DFT results

B2PAs [Pmc2_1, #26], -1.2% biaxial strain in the (001) plane by r2SCAN => lowest zone-centre optic mode frequency (negative when imaginary) 146.5 cm^-1
Ag3VS3Se [R3m, #160] by r2SCAN => lowest zone-centre optic mode frequency (negative when imaginary) 35.73 cm^-1
RbIrS2 [P-3m1, #164], on the lattice of KIrS2 by r2SCAN => lowest zone-centre optic mode frequency (negative when imaginary) 84.06 cm^-1, relative permittivity ε_r (electronic contribution, averaged over directions) 7.792, directionally averaged long-wavelength refractive index 2.791
Nb2AlN [P63/mmc] by PET-OMat-S (machine-learned potential) => lowest zone-centre optic mode frequency (negative when imaginary) 82.16 cm^-1
K3Na6As2P [Immm, #71] by HSE03 => lowest zone-centre optic mode frequency (negative when imaginary) 50.69 cm^-1
Rb2Cd2H4ClF [I4/mmm, #139] by PET-MAD-S 1.6 (machine-learned potential) => lowest zone-centre optic mode frequency (negative when imaginary) -899.0 cm^-1
La2Y2O4TeSe [Amm2, #38], +2% biaxial strain in the (001) plane by r2SCAN => lowest zone-centre optic mode frequency (negative when imaginary) 44.80 cm^-1, relative permittivity ε_r (electronic contribution, averaged over directions) 5.913, directionally averaged long-wavelength refractive index 2.432
alpha-GeS by rVV10 => lowest zone-centre optic mode frequency (negative when imaginary) 41.11 cm^-1
GaB2P2Sb [P3m1] by BEEF-vdW => lowest zone-centre optic mode frequency (negative when imaginary) 82.07 cm^-1
Tl3In2Cl2Br3 [Cm], +2.4% biaxial strain in the (001) plane, other dimensions held by PBEsol => lowest zone-centre optic mode frequency (negative when imaginary) 22.70 cm^-1
ordered LiBeP0.5As0.5 [P-6m2, #187] by PBEsol => lowest zone-centre optic mode frequency (negative when imaginary) 97.68 cm^-1, relative permittivity ε_r (electronic contribution, averaged over directions) 11.19, mean phonon thermal conductivity κ_ph at a temperature of 300 K 3.897 W/(m K), κ_lat ⊥ c at 300 K 5.323 W/(m K), κ_L along the c axis at 300 K 1.046 W/(m K), average lattice thermal conductivity of the isotopically pure crystal at 300 K 3.916 W/(m K)
Pb2ZnSe2Te [P-3m1, #164] by LDA => lowest zone-centre optic mode frequency (negative when imaginary) -35.75 cm^-1
PbCdSnSe3 [P3m1, #156], on the lattice of PbCdSnS3 by PET-OMAD-S (machine-learned potential) => lowest zone-centre optic mode frequency (negative when imaginary) 67.48 cm^-1
LaIrGe3 [I4mm, #107] by HSE06 => lowest zone-centre optic mode frequency (negative when imaginary) 97.24 cm^-1
Nb2PdSi2 [Immm, #71] by r2SCAN => lowest zone-centre optic mode frequency (negative when imaginary) 107.1 cm^-1
VNi5 [F-43m, #216] by SevenNet-0 (machine-learned potential) => lowest zone-centre optic mode frequency (negative when imaginary) -90.32 cm^-1
TaRu2Ag [I-4m2, #119] by MACE-MPA-0 (machine-learned potential) => lowest zone-centre optic mode frequency (negative when imaginary) 73.42 cm^-1
La2ZrN3 [P-3m1, #164] by HSE06 => lowest zone-centre optic mode frequency (negative when imaginary) 91.03 cm^-1
AgAlS2 [P-4m2, #115] by r2SCAN => lowest zone-centre optic mode frequency (negative when imaginary) 63.88 cm^-1, relative permittivity ε_r (electronic contribution, averaged over directions) 5.262, directionally averaged long-wavelength refractive index 2.294, birefringence (n_e − n_o) 0.133 [measured: AgAlS2 (chalcopyrite, I-42d): refractive index 2.3]
Pd4Au3Al [I4/mmm] by HSE06 => lowest zone-centre optic mode frequency (negative when imaginary) 86.19 cm^-1
Zn3S2Se [P-4m2, #115] by r2SCAN => lowest zone-centre optic mode frequency (negative when imaginary) 54.89 cm^-1, mean phonon thermal conductivity κ_ph at a temperature of 300 K 15.83 W/(m K), κ_lat ⊥ c at 300 K 16.82 W/(m K), κ_L along the c axis at 300 K 13.85 W/(m K), average lattice thermal conductivity of the isotopically pure crystal at 300 K 16.57 W/(m K)
Co2AlSi2 [P-3m1, #164], +1.5% biaxial strain in the (10-10) plane, other dimensions held by r2SCAN => lowest zone-centre optic mode frequency (negative when imaginary) 207.1 cm^-1
Mg6TiO8 [Fm-3m], +0.75% uniaxial strain along [001] by r2SCAN => lowest zone-centre optic mode frequency (negative when imaginary) 192.3 cm^-1
Sc2Zr2FeRuCo2 [I4mm, #107] by PET-OMat-S (machine-learned potential) => lowest zone-centre optic mode frequency (negative when imaginary) 116.7 cm^-1
ordered Ti0.5Hf0.5O2 [I4_1/a, #88] by PBEsol+SOC => lowest zone-centre optic mode frequency (negative when imaginary) 126.2 cm^-1
CrB [Cmcm, #63], +0.75% shear strain between [001] and [010] by PBEsol => lowest zone-centre optic mode frequency (negative when imaginary) 285.5 cm^-1
NbMo3 [Fm-3m] by rev-vdW-DF2 => lowest zone-centre optic mode frequency (negative when imaginary) 214.3 cm^-1
half-Heusler MgPtSb, +1% biaxial strain in the (110) plane, other dimensions held by PET-OMat-S (machine-learned potential) => lowest zone-centre optic mode frequency (negative when imaginary) 114.3 cm^-1
Co2AuSi2 [P4/mbm, #127] by MACE-MPA-0 (machine-learned potential) => lowest zone-centre optic mode frequency (negative when imaginary) 16.20 cm^-1
Zn5S2SeTe2 [Cm], +2% biaxial strain in the (001) plane by r2SCAN => lowest zone-centre optic mode frequency (negative when imaginary) 54.56 cm^-1
Ga2BAs3 [P3m1, #156] by r2SCAN => lowest zone-centre optic mode frequency (negative when imaginary) 61.08 cm^-1, mean phonon thermal conductivity κ_ph at a temperature of 300 K 25.56 W/(m K), κ_lat ⊥ c at 300 K 25.42 W/(m K), κ_L along the c axis at 300 K 25.84 W/(m K), average lattice thermal conductivity of the isotopically pure crystal at 300 K 26.18 W/(m K)
La2Pd2Sn [Immm] by PBEsol => lowest zone-centre optic mode frequency (negative when imaginary) 81.85 cm^-1, electron-phonon coupling strength λ 0.243, electronic MFP λ_e (T = 300 K) 8.666 nm